Computed values

amorphous Al2O3 surface at a coverage of 7.2 OH per nm², surface Al atom (bonded to 5 O, and to O of the adsorbate; 1.9 Å below the adsorbate-free surface's top heavy atom) beside intact adsorbed SiMe3(OMe), coverage 0.90 per nm²
functional: r2SCAN on r2SCAN+rVV10 geometries
remark: one small patch, and a learned potential made the glass; the surface is metastable, as it has a lower form
atoms-in-molecules (AIM) charge on Al in the ground state: 2.52 e
Bader charge on Al in the core-hole state, including the charge of the hole: 2.97 e

bare AlN(10-10), surface Al atom (bonded to 3 N, and to Cl of the adsorbate; 0.1 Å above the adsorbate-free surface's top heavy atom) beside reacted HCl (split into Cl (on Al) and H (on N)), coverage 1.08 per nm²
functional: r2SCAN on r2SCAN+rVV10 geometries
remark: other products may be lower
atoms-in-molecules (AIM) charge on Al in the ground state: 2.41 e
Bader charge on Al in the core-hole state, including the charge of the hole: 2.67 e

bare NiAl(110) surface, surface Al atom (bonded to 6 Ni and 2 Al, and to Cl of the adsorbate; 0.2 Å above the adsorbate-free surface's top heavy atom; one of 2 alike) beside intact adsorbed AlCl3, coverage 1.08 per nm²
functional: r2SCAN on r2SCAN+rVV10 geometries
atoms-in-molecules (AIM) charge on Al in the ground state: 1.71 e
Bader charge on Al in the core-hole state, including the charge of the hole: 0.25 e